Computed values

| compound | symmetry | case | theory | remark | maximum zone-center phonon frequency (no LO-TO splitting) [cm-1] |
|---|---|---|---|---|---|
| Mg2Cd4ZnSe7 | R3m | - | PET-MAD-S 1.6+D3(BJ) (machine-learned potential) | without LO-TO splitting | 331 |
| CaIn2SnO6 | R3 | at 6 GPa | HISS | without LO-TO splitting | 690 |
| trigonal In3AlAs2Bi2 | P3m1, no. 156 | - | PET-OMat-S (machine-learned potential) | without LO-TO splitting | 312 |
| orthorhombic TaBiV2O10 | Amm2, no. 38 | at the lattice parameters of TaNbV2O10 | PBEsol+U | without LO-TO splitting | 974 |
| La2InSn3Al4 | Amm2 | - | MACE-MPA-0 (machine-learned potential) | without LO-TO splitting | 245 |
| tetragonal Cu2AgZn | P4/mmm, no. 123 | - | PET-OMat-S (machine-learned potential) | without LO-TO splitting | 204 |
| rhombohedral GaAl3P2Bi2 | R3m, no. 160 | - | LDA | without LO-TO splitting | 426 |
| rhombohedral ordered Zn0.25Hg0.75Te | R3m, no. 160 | - | PBEsol | without LO-TO splitting | 177 |